DFT results

r²SCAN ΔSCF on r²SCAN+rVV10 geometries run on clean (001) face of TiSi₂ in the C54 structure, surface Ti atom (bonded to 8 Si, and to Cl and Zr of the adsorbate; level with the adsorbate-free surface's top heavy atom; one of 2 alike) beside intact adsorbed ZrCl4, θ = 0.64 nm⁻² (remark: its lab check passed, but had no case like this; the thin slab distorts; the surface is metastable, as it has a lower form; partly dissociated, with a bond stretched by over 18%) finished: ΔE_B(Ti 2p3/2) relative to the substrate line = 0.61 eV, Ti 2p3/2 initial-state shift vs. the substrate line = 0.91 eV, ΔBE_final(Ti 2p3/2) vs. substrate peak = -0.30 eV
PBEsol ΔSCF on r²SCAN+rVV10 geometries run on bare TiN(100) surface, surface Ti atom (bonded to 5 N, and to Br of the adsorbate; level with the adsorbate-free surface's top heavy atom) beside reacted HBr (split into Br (on Ti) and H (on Ti)), θ = 0.86 nm⁻² (remark: its lab check passed, but had no case like this; other products may be lower) finished: ΔE_B(Ti 2p3/2) relative to the substrate line = 0.38 eV
HSE06 ΔSCF on r²SCAN+rVV10 geometries run on hydroxylated anatase TiO2(001), with 4.7 terminal OH per nm², Ti atom (in Cl2Ti; bonded to 2 Cl, and to 2 O of the surface) of the adsorbed product of the step O-H* + O-TiCl3* → (O)2TiCl2* + HCl (earlier: TiCl4 binds at O-H and loses Cl as HCl), coverage 0.78 per nm² (remark: not checked against measurements; the real surface's full reconstruction is left out; the product may have lower forms; less sure for a transition metal in a compound) finished: shift in Ti 2p3/2 core ionisation energy relative to titanium attached to 4 Cl in TiCl₄ gas = -1.69 eV